We ran r²SCAN-D4//ωB97X-D3(BJ) on the gas-phase dissociative ionization e⁻ + Mo(NtBu)2(NMe2) → Mo(NtBu)2 + NMe2⁺ (rearranged) + 2 e⁻ (remark: not checked against measurements; a ground state's spin is unsure) and found that its thermochemical threshold energy at 0 K is 9.49 eV.
When dissociative attachment of an electron to an isolated MoCl₅(py) molecule to give MoCl₄(py) and an atomic chlorine anion (py: pyridine) is calculated with ωB97M-V//ωB97X-D3(BJ) (remark: not checked against measurements), the thermochemical threshold energy at 0 K is -1.94 eV.
We ran B2GP-PLYP-D3(BJ)//ωB97X-D3(BJ) on the gas-phase dissociative ionization e⁻ + Hf(OMe)4(PMe3) → Hf(OMe)4 + PMe3⁺ + 2 e⁻ (remark: not checked against measurements) and found that its thermochemical threshold energy at 0 K is 8.27 eV.
When the gas-phase ion-pair formation e⁻ + YH(tBu)2 → Y(tBu)2⁺ (rearranged) + H⁻ + e⁻ is calculated with r²SCAN-D4//ωB97X-D3(BJ) (remark: not checked against measurements), the thermochemical threshold energy at 0 K is 7.12 eV.